Calculated properties

According to harmonic transition-state theory on r²SCAN+rVV10//rev-vdW-DF2, HCHO(a) → CH2(a) + O(a) on the Ru(0001) surface with a preadsorbed oxygen density of 11.8 atoms/nm² (A = 1.02 nm²) (remark: the same calculation in rev-vdW-DF2 missed its lab check on clean surfaces' barriers; the barrier may be too high, as the path starts above the reactants' lowest state; the layer rearranges into a higher form than its reference, and a lower one may exist) has a log10 of the forward rate constant in s⁻¹ (200 °C) of -0.4, a log10 of the forward rate constant in s⁻¹ (300 °C) of 2.0, a log10 of the forward rate constant in s⁻¹ (400 °C) of 3.7, a log10 of the backward rate constant in s⁻¹ (300 °C, per site at unit coverages) of 0.5 and a log10 of the reaction probability per collision from the gas (300 °C, if the layer doesn't block it) of -9.6.
According to harmonic transition-state theory on r²SCAN+rVV10//rev-vdW-DF2, the reaction Ir(EtCp)(cod)* → Ir(cyclo[CCH2CH2CHCHCH2CH2CH])(EtCp)* + H* on Ir(111) precovered with 3.7 CO per nm² (1.61 nm² cell, cod: 1,5-cyclooctadiene) (remark: the same calculation in rev-vdW-DF2 missed its lab check on clean surfaces' barriers; may be too fast, as any rise to the separated fragments isn't counted) has a log10 of the forward rate constant in s⁻¹ (200 °C) of 9.2, a log10 of the forward rate constant in s⁻¹ (300 °C) of 9.9 and a log10 of the forward rate constant in s⁻¹ (400 °C) of 10.4.
According to harmonic transition-state theory on rev-vdW-DF2, the bond scission of adsorbed Al(CH3)2Cl that gives Al(CH3)2* and Cl* on rhodium (100) (remark: this method missed its lab check on barriers; it probably has a faster way to split) has a log10 of the forward rate constant in s⁻¹ (200 °C) of 10.8, a log10 of the forward rate constant in s⁻¹ (300 °C) of 11.1, a log10 of the forward rate constant in s⁻¹ (400 °C) of 11.4, a log10 of the backward rate constant in s⁻¹ (300 °C, per site at unit coverages) of 8.5 and a log10 of the reaction probability per collision from the gas (300 °C) of 0.0.